DFT results

crystal	space group	system	theory	remark	result	measured
TlI-type silver(I) chloride	-	-	DFT-PBE	-	energy of formation -0.42 eV/atom	AgCl (cubic, Fm-3m): formation enthalpy = -127 kJ/mol (298 K)
tetragonal Sc2AlN3	I4/mmm, #139	+2.4% biaxial strain parallel to (110), zero out-of-plane strain	PET-OMat-S+D3(BJ) (machine-learned potential)	without LO-TO splitting	top optical phonon 683 cm-1	-
cubic Mg2HfSnO6	Fm-3m, #225	pressurized to 4.5 GPa	optB88-vdW	doubtful	hole mass (harmonic mean over directions) 1.521 m_e	-
GeSiN2O	Cc	+3% biaxial strain in the (001) plane	DFT-PBE	doubtful	energy relative to the unstrained cell 18.77 meV/atom	-
monoclinic ZrHf3O8	Cm, #8	-	DFT-PBEsol	-	calculated band gap 4.58 eV	-
Hf2Zr3NbN6	P3m1	-	SCAN	-	calculated band gap 0.00 eV	-
orthorhombic Pb3HfNb2O9	Cmmm, #65	+2.4% biaxial strain parallel to (001), zero out-of-plane strain	DFT-r2SCAN	-	calculated band gap 0.00 eV	-
tetragonal Fe5Co3Pt2	P4/mmm, #123	-	PET-OMat-S (machine-learned potential)	-	lowest optical phonon at the zone centre (negative if imaginary) 50.05 cm⁻¹	-